First-principles data

Crystal  Symmetry  System  Functional  Remark  Result
gaseous tetrakis(ethylmethylamido)hafnium (Hf(NEtMe)4)  -  C atom (bonded to 2 H, N and C; one of 4 alike), molecule in isolation  r2SCAN+rVV10  -  bond length C-H 1.10 Å; bond length C-N 1.45 Å; bond length C-C 1.52 Å
amorphous HfO2 with 6.7 F per nm²  -  reaction HfH2* + F* + H2(g) → HfH3* + HF(g) at a top Hf atom (originally bonded to 5 F and 1 O), 1.19 nm² cell  ωB97M-V//r2SCAN+rVV10  not checked against measurements; one patch of a glass that a learned potential made; the surface is metastable, as it has a lower form  reaction energy of the ligand's uptake 2.04 eV
lanthanum interstitial in amorphous SiO2  -  q = 0, average of the lowest-energy sites of the cells  HSE06 on r2SCAN geometries  not checked against measurements; a learned potential made the glass  solution energy (against a free La atom) -3.59 eV
reaction SiF3-SiH3 + OH⁻ (Si-Si cleavage, aqueous, Si cluster model)  -  3 additional explicit water molecules, 1 M etchant, associative mechanism  DLPNO-CCSD(T)/CBS//B3LYP-D4 plus ωB97M-V/SMD solvation  this method missed its lab check  Gibbs energy of the product complex relative to the separated reactants (25 °C) -181.4 kJ/mol
a-InGaZnO4 at a low density of 5.24 g/cm³  -  O atom (bonded to 3 In and 1 Zn; 2.65 Å from the defect) at an O vacancy holding one H (charge +1; as H on metal; the missing O was bonded to 2 In and 2 Zn; nearest metals In at 2.2 Å, Zn at 2.3 Å, Zn at 3.2 Å, In at 3.3 Å and Ga at 3.5 Å)  LAK on r2SCAN geometries  such values missed their lab check; a learned potential made the glass; includes a lasting rearrangement of the glass; the sign means little, as η is near 1  quadrupole coupling C_Q of ¹⁷O 1.57 MHz
amorphous Ga-Zn oxide (Ga:Zn = 2:1)  -  Ga atom (bonded to 4 O; 2.17 Å from the defect) at an O vacancy (charge +2; the missing O was bonded to 3 Ga; nearest metals Ga at 2.2 Å, Ga at 2.2 Å, Ga at 2.8 Å, Ga at 3.3 Å and Zn at 3.4 Å)  r2SCAN meta-GGA  not checked against measurements; a learned potential made the glass; includes a lasting rearrangement of the glass; without the cell's charged background, about 0.2 eV higher per unit of positive charge; with the core hole its sign may differ  initial-state Ga 1s binding-energy shift (relative to its element's mean in the defect-free film) 0.93 eV; initial-state Ga 1s binding-energy shift (relative to the same atom without the defect) 0.17 eV
cubic BAs  F-43m  H on As's site, charge -1, 1 unpaired electron, H relaxed off the site, no free-carrier scattering, 1e20 defects/cm³  HSE06 (partly with r2SCAN force constants) + T-matrix and Boltzmann transport  the same calculation in r2SCAN missed its lab check on dopants that give free carriers; leaves out scattering by the defect's spin or reorientation  lattice thermal conductivity at 300 K (with only the defect's mass change) 227 W/(m K); lattice thermal conductivity at 300 K (with only the defect's force-constant change) 101 W/(m K)
bare Cu(111) substrate  -  ordered monolayer of the alkyne C6H10 (R-C≡CH → RCC* + ½ H2, R = butyl), grafting density 3.64 molecules/nm², 1 per simulation cell  optB88-vdW on rev-vdW-DF2 geometries  this kind of calculation missed its lab check; such changes were mostly too negative; noisy by about 0.05 eV  change in work function on coating -1.72 eV
a shorted capacitor of polar (Pca21) ZrO2 (001) between W-ended WN(0001) electrodes  -  8 cation planes thick, NiAs-type WN strained to fit the film, abrupt single-domain model, polarization counted from cubic fluorite  r2SCAN+rVV10  not checked against measurements; the electrode is strained by up to 6.8%  out-of-plane zero-field polarization of the structure in the film's middle (counted from cubic fluorite) 55.0 μC/cm²; electric displacement field in the film's middle 55.0 μC/cm²; out-of-plane strain in the film's middle (relative to the bulk at the same in-plane lattice) -0.2 %
SiN/γ-TiAl(110) (Al-terminated)  -  -  optB88-vdW//rev-vdW-DF2  the same calculation in rev-vdW-DF2 missed its lab check  formation energy (against NH3(g), SiH4(g) and H2(g)) -1.41 eV
splitting of adsorbed CN into adsorbed carbon and adsorbed N on Al-terminated Al3Ti(110)  -  -  harmonic transition-state theory on r2SCAN+rVV10//rev-vdW-DF2  the same calculation in rev-vdW-DF2 missed its lab check on barriers  log10 of the forward rate constant in s⁻¹ (200 °C) 2.2; log10 of the forward rate constant in s⁻¹ (300 °C) 4.1; log10 of the forward rate constant in s⁻¹ (400 °C) 5.5; log10 of the backward rate constant in s⁻¹ (300 °C, per site at unit coverages) 0.3
bare CuO(111)  -  ligand transfer O* + Hhfac → O-H* + hfac*, which hands hfac to a top Cu atom (originally bonded to 3 O), 1.39 nm² cell  rev-vdW-DF2//r2SCAN+rVV10  not checked against measurements; its electronic state is in doubt; r2SCAN+rVV10 distorts this crystal's cell  adsorption energy before reaction (negative if bound) -0.62 eV; reaction energy (from the separated reactants to the product) -1.42 eV
HCOO* → HCO* + O* on Co(0001)  -  -  RPBE//rev-vdW-DF2  not checked against measurements  reaction energy (each species adsorbed separately) 0.51 eV
ZnO  P63mc  wurtzite structure, in tension along [2-1-10], other stresses relaxed  r2SCAN meta-GGA  this method missed its lab check  ideal tensile strength (first peak of the true stress) 15.9 GPa; ratio of the ideal strength to the Young's modulus 0.133
amorphous TiO2 surface with an OH density of 4.1 nm⁻²  -  reaction O-H* + HfCl4 → O-HfCl3* + HCl, A = 1.46 nm² per cell  HSE06-D3(BJ)//r2SCAN+rVV10  not checked against measurements; one patch of a glass that a learned potential made  reaction energy (from the separated reactants to the adsorbed products) -1.86 eV; reaction energy (from the separated reactants to the separated products) -1.35 eV; desorption energy of the gaseous product 0.50 eV
the gas-phase reaction ZnCl(dmp) → ZnCl + dmp  -  dmp: 3-dimethylaminopropyl  a collision-limit estimate on r2SCAN-D4//PBE0-D3(BJ)  not checked against measurements  log10 of an upper bound on the high-pressure rate constant in s⁻¹ (200 °C) -16.5; log10 of an upper bound on the high-pressure rate constant in s⁻¹ (300 °C) -10.2; log10 of an upper bound on the high-pressure rate constant in s⁻¹ (400 °C) -5.8
W(NtBu)2(NMe2)2 adsorbed on bare W(110)  -  coverage 0.67 per nm², reacted: split into WC10H24N3 (on W) and C2H6N (on W), 1 W-N bond opened  rev-vdW-DF2  the same calculation in r2SCAN+rVV10 missed its lab check; other products may be lower  reactive adsorption energy from the gas (negative if exothermic) -4.92 eV
Sb adatom on a free-standing h-BN monolayer with a 21.8° 5-7 grain boundary with N-N bonds  -  deposited from above, final relaxed position, 96 atoms in the periodic sheet  r2SCAN+rVV10  the cell has a second, opposite boundary  highest filled level relative to the vacuum (on the atom's side) -5.09 eV; lowest empty level relative to the vacuum (on the atom's side) -3.28 eV
rock salt ZnO with Cd on 41.7% of the cation sites  -  stress-free, one quasi-random Zn28Cd20O48 cell  r2SCAN meta-GGA  not checked against measurements  lattice constant a 4.478 Å
a free-standing (011) film of 8 cation layers cut from polar orthorhombic (Pca21) ZrO2  -  polar axis c, with 1 H2O taken up on each face and 1 × (H⁺ taken off on the positive face and H⁺ added on the negative face) per 38 Å² cell  LDA on r2SCAN+rVV10 geometries  not checked against measurements; rough, as the bare film leaves this phase  energy change from the bare film (per cell, taking up H2O, negative if favorable) -3.006 eV
Tl-substituted InGaZnO4 (R3m, 25% of the Ga sublattice, 3.1×10²¹ cm⁻³)  -  crystalline, Ga and Zn in distinct layers, ordered neutral dopants, lattice constants fixed at pristine r2SCAN values, SOC neglected  TASK on r2SCAN geometries  not checked against measurements  mean energy of the Tl s level in the conduction band (above the valence band edge) 3.70 eV; bottom of the Tl s level in the conduction band (above the valence band edge) 3.01 eV; top of the Tl s level in the conduction band (above the valence band edge) 4.04 eV; filling of the Tl s level in the conduction band 0.0 %; share on Tl of the Tl s level in the conduction band 36 %
V (single atom) / free-standing pristine 1L 1H-WSe2  -  saddle-point geometry for through-sheet diffusion  r2SCAN+rVV10  the spin state depends on the k-mesh; the top is a crossing of two electronic states  Hirshfeld moment of V 2.03 μB; net spin moment 3 μB
SiBr3Cl_ads → SiBr3_ads + Cl_ads on silicon-terminated TiSi2(111) with the C54 structure  -  -  harmonic transition-state theory on RPBE//rev-vdW-DF2  the reactant is unbound in this method, so this means little  log10 of the forward rate constant in s⁻¹ (200 °C) 4.1; log10 of the forward rate constant in s⁻¹ (300 °C) 5.5; log10 of the forward rate constant in s⁻¹ (400 °C) 6.6
reaction of adsorbed Mo(NH)Br2 with adsorbed H to produce adsorbed Mo(NH)Br and HBr on the Mo/N-terminated (001) surface of β-Mo2N  -  -  rev-vdW-DF2  this method missed its lab check; close to its periodic image, so may depend on the cell's size; probably too high; no saddle, and the path may rise further  energy of the proposed path's top above the separately adsorbed reactants 2.17 eV